Simulation summary

When SmBiO₂Br₂ (P4mm) is calculated with r2SCAN+rVV10 (remark: 4f levels left out), the hull distance is 0.0 meV per atom, the crystal density is 7.49 g/cm^3 and the formation energy per atom including spin-orbit coupling is -2.203 eV per atom. We ran r2SCAN+rVV10 on La₈P₃OS₄ (R3̄m) and found that its formation energy from the elements is -2.3 eV per atom. When Cs₂CeSnSe₄ (P2/m) is calculated with r2SCAN+rVV10, the hole effective mass at 4 degrees from the crystallographic a direction is 0.50 m_e, the hole effective mass along the b axis is 2.1 m_e and the mh* (4° from c*) is 3.9 m_e. We ran r2SCAN+SOC on AlPSe₃S (P1) and found that its band gap Eg including spin-orbit coupling (r2SCAN) is 1.73 eV.